DFT results

4H-SiC, silicon-site scandium, at a cubic (k) Si lattice site, total spin moment 1 μB in the 0 charge state and 0 μB in the -1 charge state by HISS -> ΔQ (0/-1) 1.10 amu^½ Å, largest single-atom relaxation between charge states 0 and -1 0.14 Å
monoclinic HfO2, hafnium-site manganese, spin state with total moment 4 μB for defect charge -1 and 5 μB for defect charge -2 by HISS -> ΔQ (-1/-2) 2.86 amu^½ Å, largest single-atom relaxation between charge states -1 and -2 0.24 Å
Si, platinum at a substitutional site, spin state with total moment 0 μB for defect charge 0 and 1 μB for defect charge -1 by DD-r2SCAN (remark: the spin is unsure) -> ΔQ (0/-1) 2.36 amu^½ Å, largest single-atom relaxation between charge states 0 and -1 0.15 Å
beta-Si3N4, iridium in an interstitial position, spin state with total moment 0 μB for defect charge -1 and 1 μB for defect charge -2 by r²SCAN (remark: one charge is never the lowest (negative U)) -> ΔQ (-1/-2) 9.28 amu^½ Å, largest single-atom relaxation between charge states -1 and -2 0.56 Å
Ga1 In1 O4 Zn1 (P2/m), oxygen–gallium divacancy, cation-ordered structure, O site coordinated by 2 Ga + 2 Zn (mean distance 1.99 Å), total magnetic moment 2 μB for q = +1 and 1 μB for q = 0 by HSE06 (remark: one charge is never the lowest (negative U)) -> ΔQ (+1/0) 3.20 amu^½ Å, largest single-atom relaxation between charge states +1 and 0 0.23 Å
monoclinic Ga2O3, oxygen-site tellurium, on O bonded to 4 Ga at 2.01 Å on average, magnetization 0 μB per cell at charge +6 and 1 μB per cell at charge +5, not the lowest-energy form at charge +5 by HSE06 (remark: it has rearranged away from the named sites; the same atoms are lower as another defect; one charge is never the lowest (negative U); an unsure charge correction) -> ΔQ (+6/+5) 4.63 amu^½ Å, largest single-atom relaxation between charge states +6 and +5 0.60 Å
Si2N2O (Cmc21), Sn on Si's site, net spin 0 μB at charge 0 and 1 μB at charge -1 by r²SCAN (remark: one charge is never the lowest (negative U)) -> ΔQ (0/-1) 4.59 amu^½ Å, largest single-atom relaxation between charge states 0 and -1 0.59 Å
alpha-quartz SiO2, silicon vacancy, μ_tot(q = -1) = 1 μB, μ_tot(q = -2) = 0 μB, q = -2 in a metastable atomic configuration by HISS (remark: one charge is never the lowest (negative U)) -> ΔQ (-1/-2) 5.13 amu^½ Å, largest single-atom relaxation between charge states -1 and -2 0.68 Å